{"formula": "K2FeSe2", "sg": "Ibam", "xc": "r2SCAN+rVV10", "remark": "doubtful", "electron band mass [m₀]": 1.68}
{"formula": "Hg5STe4", "sg": "Imm2", "case": "(010) biaxial strain, ε = +3%", "xc": "DFT (PBEsol)", "volume per atom [Å^3/atom]": 33.8}
{"formula": "CaFeSb2", "sg": "P4/nmm", "xc": "DFT (PBEsol)", "net magnetization [μB/atom]": 0.00}
{"formula": "CuAgGa2S3Te", "sg": "Cm", "xc": "sX-LDA", "calculated direct band gap [eV]": 0.927}
{"formula": "MgZnS2", "sg": "Pmc21", "case": "-3.6% uniaxial strain along [010], other dimensions held", "xc": "HSE06 hybrid DFT", "electron band mass [m₀]": 0.24}
{"formula": "V2PdCu", "sg": "P4/mmm", "case": "+3% [001]/[110] shear strain", "xc": "r2SCAN meta-GGA", "mean nearest-neighbour distance [Å]": 2.568, "distance from vanadium to the closest atom in its first coordination shell [Å]": 2.568, "d_max from V to its first coordination shell [Å]": 2.719}
{"formula": "YLuAg4O8", "sg": "I-4", "xc": "SevenNet-l3i5 (machine-learned potential)", "formation energy from the elements [eV/atom]": -1.33}
{"formula": "Al3P2As", "sg": "P3m1", "case": "external pressure of 1 GPa", "xc": "DFT (PBEsol)", "unit-cell parameter a [Å]": 3.901, "unit-cell edge length c [Å]": 9.559, "density ρ [g/cc]": 2.870, "mean nearest-neighbour distance [Å]": 2.373, "distance from aluminum to the closest atom in its first coordination shell [Å]": 2.360, "d_max from Al to its first coordination shell [Å]": 2.444}
{"formula": "CH7N7O4", "sg": "Pc", "case": "external pressure of 1.5 GPa", "xc": "DD-r2SCANH", "calculated direct band gap [eV]": 5.715}
{"formula": "TaNi3AlGa", "sg": "Pmm2", "xc": "DFT (PBEsol)", "volume per atom [Å^3/atom]": 12.4}
{"formula": "SrCoZnGa2", "sg": "P4/mmm", "xc": "revTPSS", "formation energy from the elements [eV/atom]": -0.28}
{"formula": "NbW3Se5Te3", "sg": "P3m1", "case": "ε_[0001] = -1.5%, uniaxial", "xc": "MGGAC", "average DOS within approximately ±0.4 eV of the Fermi level [states/eV per atom]": 0.220}